Calculated properties

Crystal; Symmetry; Case; Functional; Remark; Result
e + GeH(NH₂)₂ → H + Ge(NH₂)₂+ + 2e (dissociative ionization, gas phase); -; -; ωB97M-V//ωB97X-D3(BJ); not checked against measurements; thermochemical threshold energy at 0 K 9.80 eV
amorphous InGaZnO_x (In/Ga/Zn molar ratio 1/1/2); -; "Ga atom (neighbours O at 1.82, 1.83, 1.84 and 1.85 Å; nearest metal Ga at 2.99 Å; 3.81 Å from the defect) at interstitial H (charge +1; as a hydroxyl; nearest metals Zn at 2.3 Å, Zn at 2.6 Å, Zn at 2.6 Å, In at 2.7 Å and In at 2.8 Å)"; r²SCAN ΔSCF; "not checked against measurements; a learned potential made the glass; without the cell's charged background, about 0.2 eV higher per unit of positive charge"; core-level Ga 2p binding-energy shift (relative to its element's mean in the defect-free film) -0.22 eV
alpha-quartz SiO₂; P3₂21; Ag interstitial (Agᵢ), charge +1, atom: Si with 4 O at 1.59 to 1.65 Å, 2.9 Å from the defect; PBEsol ΔSCF on r²SCAN geometries; "such values missed their lab check; the frozen core may make Si's shifts 10 to 20% too large"; core-level Si 2p binding-energy shift (relative to the perfect crystal) 1.17 eV
gaseous InBr3(NCMe); -; name: (acetonitrile)tribromoindium; ωB97M-V//ωB97X-D3(BJ); -; "change in the cation's energy on relaxing from the neutral's geometry -0.89 eV; change in the anion's energy on relaxing from the neutral's geometry (the anion is in loosely held pieces) -1.95 eV"